| crystal | system | method | remark | interaction energy (0.5 Å apart) [eV] | interaction energy (0.6 Å apart) [eV] | interaction energy (0.7 Å apart) [eV] | interaction energy (0.8 Å apart) [eV] | interaction energy (0.9 Å apart) [eV] | interaction energy (1 Å apart) [eV] |
|---|---|---|---|---|---|---|---|---|---|
| an isolated pair of neutral Ar and V atoms | lowest electronic state found, relative to the separate atoms | scalar-relativistic MP2 | not checked against measurements | 870.0 | 517.7 | 314.8 | 187.9 | 116.2 | 77.64 |